First-principles data

Calculations on NiIn<sub>4</sub> (Pm-3m) with PET-OMat-S (machine-learned potential) (remark: without LO-TO splitting) yield a highest phonon wavenumber at q = 0 (without LO–TO splitting) of 263 cm-1.
With HSE06, we obtain for RbSrSbCl6 (P312) a mean atomic volume of 37 A^3/atom.
With PET-MAD-S 1.6+D3(BJ) (machine-learned potential), we obtain for CdHgZn<sub>2</sub>Se<sub>4</sub> (R3m) a Voigt–Reuss–Hill shear modulus of 19.58 GPa, a Young's modulus (Voigt–Reuss–Hill average) of 52.50 GPa, an elastic stiffness c11 of 82.63 GPa, an elastic stiffness c12 of 39.67 GPa, an elastic stiffness c13 of 37.22 GPa and an elastic stiffness c33 of 103.9 GPa.
Calculations on Ag<sub>2</sub>CdZrS<sub>4</sub> (I-42m) with vdW-DF-C09 yield a mean atomic volume of 24 A^3/atom.
Calculations on TiTaMo<sub>2</sub>Ge<sub>2</sub> (P4mm) with HSE06 yield a computed energy gap of 0.0 eV.
Calculations on SrCaMg<sub>2</sub> (C2/m) with TM yield a DOS within ~0.4 eV of E<sub>F</sub> of 0.860 states/eV per atom.
With PBEsol, we obtain for MoNAs (C2/m) an incompressibility of 126 GPa.
Calculations on Cd<sub>4</sub>SbAsBr<sub>2</sub> (I-4) (lattice fixed to that of Cd<sub>4</sub>SbAsI<sub>2</sub>) with r2SCAN0 yield a computed lowest direct band-gap energy E<sub>dir</sub> of 2.109 eV.